Calculated properties

Within r2SCAN, AlInMgO$_{4}$ in P4$_{1}$22 is found to have a ⟨q$_{Bader}$⟩(Mg) of 1.75 e, a ⟨q$_{Bader}$⟩(In) of 1.93 e, a ⟨q$_{Bader}$⟩(Al) of 2.56 e and a ⟨q$_{Bader}$⟩(O) of -1.56 e.
Within r2SCAN, Mg$_{2}$Gd$_{3}$Sb$_{3}$O$_{14}$ in R-3m is found to have a m$_{e}$* (DOS) of 0.32 mₑ, a N$_{C}$ (300 K) of 4.6e+18 cm^-3, a splitting between the lowest CB and the next like-spin CB of 1.17 eV, an energy offset to the CBM of the other spin channel of 0.02 eV, a m$_{h}$* of 1.7 mₑ and a hole DOS mass m$_{dh}$ of 2.0 mₑ.
Within HSE06, Tl3CeCl7 in Cm is found to have a computed smallest direct gap of 1.91 eV, a computed electronic band gap E$_{g}$ with SOC included of 1.74 eV and a computed minimum direct band gap with spin-orbit coupling of 1.75 eV.
Within r2SCAN, Y$_{6}$TeO$_{12}$ in R-3 is found to have a hole effective mass in the ab plane of 3.3 mₑ and a hole eff. mass (c direction) of 12 mₑ.
Bi$_{4}$InLa$_{2}$ in P-4m2 was studied in r2SCAN+rVV10, where its La 5d orbital occupancy per atom equals 2.1, its La 4f orbital occupancy per atom equals 0.2, its La 4f-band center vs. E$_{F}$ (occupied states) equals -1.63 eV, its In 5s orbital occupancy per atom equals 1.2, its In 5s-band center vs. E$_{F}$ (occupied states) equals -6.31 eV and its In 5p orbital occupancy per atom equals 1.9.
C$_{8}$H$_{6}$Br$_{4}$ in P-1 was studied in r2SCAN+rVV10, where its hole effective mass m$_{h}$* at 16° to the [011] axis equals 1.7 mₑ, its hole effective mass m$_{h}$* at 5° to the [11−1] axis equals 3.0 mₑ and its effective mass of holes at 19° to the a-axis equals 11 mₑ.
Within HSE06, YS$_{2}$H$_{2}$Cl in P2$_{1}$/m is found to have a computed smallest direct gap of 3.26 eV and a computed electronic band gap E$_{g}$ with SOC included of 3.26 eV.
Au$_{9}$Pd$_{3}$Ba in C2/m was studied in r2SCAN, where its ⟨q$_{Bader}$⟩(Ba) equals 1.40 e, its ⟨q$_{Bader}$⟩(Pd) equals -0.02 e and its ⟨q$_{Bader}$⟩(Au) equals -0.15 e.
Within r2SCAN+U, hexagonal erbium manganite in P6$_{3}$cm is found to have a Pugh's ductility index (B/G) of 2.17, a longitudinal speed of sound of 6.17 km s⁻¹, a transverse acoustic velocity of 3.29 km s⁻¹, an average speed of sound of 3.68 km s⁻¹, a characteristic Debye temperature Θ of 477 K and a minimum lattice thermal conductivity of 1.3 W/mK.
Within r2SCAN+rVV10, C$_{12}$H$_{8}$N$_{4}$S$_{4}$Zn in C2/c is found to have an effective mass of holes at 6° to the a-axis of 8.5 mₑ and a hole effective mass along the b axis of 26 mₑ.
Within r2SCAN shifted to the HSE06 gap, Eu2Mg(BO3)2 in C2/m is found to have a long-wavelength refractive index of 1.88, an electronic contribution to the dielectric constant of 3.52, a refractive index n (λ = 589 nm) of 1.95, a long-wavelength refractive-index anisotropy of 0.109, a birefringence at 589 nm of 0.136 and a threshold energy for direct absorption of 1 per micrometer of 2.81 eV.
Within r2SCAN+rVV10, C$_{5}$H$_{5}$ClN$_{2}$ in P2$_{1}$/c is found to have a computed E$_{gap}$ of 3.08 eV.
Sr3ZnPdO6 in R-3c was studied in r2SCAN+SOC, where its bandgap (r2SCAN, SOC included) equals 2.46 eV.
Within r2SCAN+U shifted to the HSE06 gap, TiCeSbO$_{6}$ in P312 is found to have a n$_{o}$(589 nm) of 2.02 and a n$_{c}$(589 nm) of 1.95.
Al$_{4}$PtPd$_{3}$Sr$_{2}$ in P-4m2 was studied in r2SCAN, where its C11 equals 130 GPa, its C12 equals 58.9 GPa, its C13 equals 77.7 GPa, its C33 equals 110 GPa, its C44 equals 34.1 GPa and its C66 equals 10.3 GPa.
Within r2SCAN+U, VRbCs$_{2}$OF$_{5}$ in I4mm is found to have a total magnetic moment per atom of 0.10 Bohr magnetons per atom.